* potassium copper fluoride KCu2F6 (Ima2, no. 46), (211) slab: r2SCAN+rVV10 (remark: perhaps lowered by a distortion) specific surface energy 0.56 J/m²
* (101)-oriented moganite-type AlPO4 surface: r2SCAN meta-GGA specific surface energy 0.96 J/m²
* γ-CuBr (F-43m), (331) surface: r2SCAN meta-GGA (remark: may be polar) specific surface energy 0.14 J/m²
* MgZr3O4N2 (P1), (111) surface: r2SCAN meta-GGA (remark: may be polar) specific surface energy 1.67 J/m²
* (110)-oriented GeSiH2 surface (P213, no. 198): r2SCAN meta-GGA specific surface energy 0.54 J/m²
* CaPb(BO3)2 (R-3), (01-12) surface: r2SCAN meta-GGA specific surface energy 0.83 J/m²
* BaCdOS (I-4m2), (105) surface: r2SCAN meta-GGA specific surface energy 0.60 J/m²
* silver indium gallium selenide Ag2InGaSe4 (I-4, no. 82), (101) slab: r2SCAN+rVV10 specific surface energy 0.47 J/m²
* ruthenium antimonide RuSb (Pnma, no. 62), (210) slab: r2SCAN meta-GGA specific surface energy 1.40 J/m²
* Fe-Co-Al compound Fe7Co3Al10 (P2/m, no. 10), (10-1) slab: DFT (PBEsol) specific surface energy 2.45 J/m²
* gallium tin oxide GaSnO2 (R-3m, no. 166), (01-18) slab: r2SCAN meta-GGA specific surface energy 0.43 J/m²
* V-Pd-Au compound VPdAu (Imm2, no. 44), (101) slab: DFT-LDA specific surface energy 2.29 J/m²
* lithium holmium germanide LiHoGe (P-62m, no. 189), (21-31) slab: r2SCAN meta-GGA specific surface energy 1.32 J/m²
* GaSn2Sb (P3m1), (10-13) surface: r2SCAN+rVV10 specific surface energy 0.70 J/m²
* orthorhombic FeGaO3 (Pna21), (001) surface: r2SCAN+U (remark: may be polar) specific surface energy 1.90 J/m²
* Pd4P (Pm), (11-1) surface: r2SCAN meta-GGA specific surface energy 1.39 J/m²
* (0001)-oriented LiBa2Al(BF4)2F6 surface (R3, no. 146): r2SCAN meta-GGA specific surface energy 0.27 J/m²
* HgZn4Se5 (C2), (10-3) surface: r2SCAN+rVV10 specific surface energy 0.50 J/m²
* (100)-oriented cubic perovskite KTaO3 surface: r2SCAN meta-GGA specific surface energy 0.91 J/m²
* copper cadmium aluminum telluride CuCdAlTe3 (Cm, no. 8), (010) slab: r2SCAN+rVV10 specific surface energy 0.45 J/m²
* Cs-Au-In-Sn compound Cs4AuInSn3 (P1, no. 1), (100) slab: r2SCAN meta-GGA specific surface energy 0.07 J/m²
* (110)-oriented K3TiMn2As3S surface (Cm, no. 8): r2SCAN+rVV10 (remark: may be polar) specific surface energy 0.57 J/m²
* chromium hydride CrH2 (I4/mmm, no. 139), (100) slab: r2SCAN meta-GGA specific surface energy 0.89 J/m²
* (10-11)-oriented Zn2ScAlSeS4 surface (R3m, no. 160): r2SCAN+rVV10 specific surface energy 0.58 J/m²
* Mg-Pd-Pt compound MgPd4Pt35 (I4/m, no. 87), (101) slab: r2SCAN meta-GGA specific surface energy 2.05 J/m²
* ZnGa6PbAs8 (F-43m), (110) surface: r2SCAN meta-GGA specific surface energy 0.66 J/m²
* Ca5Fe6O14 (Cmc21), (011) surface: r2SCAN meta-GGA (remark: perhaps lowered by a distortion) specific surface energy 1.08 J/m²
* Pt8ReO4(PO4)(SO4)6 (P2), (001) surface: r2SCAN meta-GGA (remark: may be polar) specific surface energy 0.51 J/m²
* iron silicide Fe13Si2 (P-1, no. 2), (-211) slab: r2SCAN meta-GGA specific surface energy 2.35 J/m²
* manganese cobalt germanide Mn3Co4Ge (P4/mmm, no. 123), (001) slab: r2SCAN meta-GGA specific surface energy 2.04 J/m²
* SnS2 (P63/mmc), (20-21) surface: r2SCAN+rVV10 (remark: perhaps lowered by a distortion) specific surface energy 0.29 J/m²
* Ba-Pd-Bi compound BaPd5Bi3 (Cmcm, no. 63), (021) slab: r2SCAN meta-GGA specific surface energy 0.73 J/m²